We ran r²SCAN on CuLi3Te2 (Ibam, #72) and found that its density is 4.35 g/cm³, its decomposition energy (negative if stable) is 59 meV atom⁻¹ and its cohesive energy is 3.05 eV atom⁻¹. We ran r²SCAN on Re3Rb2Se6 (C2/c, #15) and found that its density is 7.02 g/cm³, its decomposition energy (negative if stable) is -89 meV atom⁻¹ and its cohesive energy is 4.37 eV atom⁻¹. When Bi3SnTi3La (Fmmm, #69) is calculated with r²SCAN, the density is 8.77 g/cm³, the decomposition energy (negative if stable) is 44 meV atom⁻¹, the cohesive energy is 4.03 eV atom⁻¹ and the D(E_F) is 0.53 per eV per atom. We ran r²SCAN on Cs2ThAs2O8 (I4_1/amd, #141) and found that its density is 5.12 g/cm³, its decomposition energy (negative if stable) is -22 meV atom⁻¹ and its cohesive energy is 5.05 eV atom⁻¹. When ThPS (P4/nmm) is calculated with r²SCAN, the density is 7.55 g/cm³, the decomposition energy (negative if stable) is 24 meV atom⁻¹, the cohesive energy is 5.86 eV atom⁻¹ and the D(E_F) is 0.31 per eV per atom. We ran r²SCAN on Sn2Ni2UTh (P-4m2, #115) and found that its density is 10.04 g/cm³, its decomposition energy (negative if stable) is -5 meV atom⁻¹ and its cohesive energy is 5.09 eV atom⁻¹. When AlMg3La2 (P4_332, #212) is calculated with r²SCAN, the density is 3.95 g/cm³, the decomposition energy (negative if stable) is 9 meV atom⁻¹, the cohesive energy is 3.01 eV atom⁻¹ and the D(E_F) is 0.90 per eV per atom. When IrVSb (F-43m, #216) is calculated with r²SCAN, the density is 10.74 g/cm³, the decomposition energy (negative if stable) is 71 meV atom⁻¹, the cohesive energy is 5.21 eV atom⁻¹ and the D(E_F) is 0.51 per eV per atom. When Ru2YSi2 (I4/mmm, #139) is calculated with r²SCAN, the density is 6.97 g/cm³, the decomposition energy (negative if stable) is -170 meV atom⁻¹, the cohesive energy is 6.18 eV atom⁻¹ and the D(E_F) is 0.43 per eV per atom. When Ni4As3Se2 (R3m) is calculated with PBEsol, the density is 7.42 g/cm³ and the D(E_F) is 0.51 per eV per atom. In the lab, PbSbO2Cl (nadorite, Cmcm) shows a density of 7.06 g/cm³ (single crystal, calculated from X-ray cell). We ran rev-vdW-DF2 on PbSbO2Cl (I4mm, #107) and found that its density is 7.04 g/cm³ and its decomposition energy (negative if stable) is 52 meV atom⁻¹. We ran PBE on YLi3Cs2O4 (Ibam, #72) and found that its density is 4.18 g/cm³, its decomposition energy (negative if stable) is 77 meV atom⁻¹ and its cohesive energy is 4.24 eV atom⁻¹. We ran r2SCAN+rVV10 on NbO2Br (niobium dioxide bromide) (Pnma, #62) and found that its density is 4.91 g/cm³, its decomposition energy (negative if stable) is -11 meV atom⁻¹ and its cohesive energy is 5.86 eV atom⁻¹. We ran r2SCAN+rVV10 on CuAu-I AlGaAs2 and found that its density is 4.53 g/cm³, its decomposition energy (negative if stable) is 4 meV atom⁻¹ and its cohesive energy is 3.74 eV atom⁻¹. When Cu2Al2SeS3 (C2) is calculated with r2SCAN+rVV10, the density is 3.91 g/cm³, the decomposition energy (negative if stable) is 5 meV atom⁻¹ and the cohesive energy is 4.37 eV atom⁻¹. We ran r²SCAN on ScBi2O4Cl (P4/mmm, #123) and found that its density is 7.40 g/cm³, its decomposition energy (negative if stable) is 20 meV atom⁻¹ and its cohesive energy is 4.77 eV atom⁻¹.